Calculated properties

formula  symmetry  theory  result
GaMnTi2  #123  r2SCAN  ε″ (interband, 0.5 eV) 34; ε″ (interband, 0.75 eV) 26; ε″ (interband, 1 eV) 22; ε″ (interband, 1.25 eV) 21; ε″ (interband, 1.5 eV) 26; ε″ (interband, 2 eV) 26
Ni4PtCu15  P4/mmm  r2SCAN  ε″ (interband, 3 eV) 9.4; ε″ (interband, 5 eV) 6.7
PdZn3  #139  r2SCAN  ε″ (interband, 3 eV) 12; ε″ (interband, 5 eV) 6.5
SrRh6Ge3Si  P-6m2  r2SCAN  ε″ (interband, 0.5 eV) 38; ε″ (interband, 0.75 eV) 44; ε″ (interband, 1 eV) 39; ε″ (interband, 1.25 eV) 27; ε″ (interband, 1.5 eV) 27; ε″ (interband, 2 eV) 22
Au5Sn6  C2/m  r2SCAN  ε″ (interband, 0.5 eV) 151; ε″ (interband, 0.75 eV) 102; ε″ (interband, 1 eV) 64; ε″ (interband, 1.25 eV) 51; ε″ (interband, 1.5 eV) 37; ε″ (interband, 2 eV) 22
GeLa2Pt4Sb3  #115  r2SCAN  ε″ (interband, 3 eV) 12; ε″ (interband, 5 eV) 7.8
Nb5Al2Sb  I4/mcm  r2SCAN  ε″ (interband, 3 eV) 16; ε″ (interband, 5 eV) 9.4
Au7La3Si4  #12  r2SCAN  ε″ (interband, 3 eV) 12; ε″ (interband, 5 eV) 7.4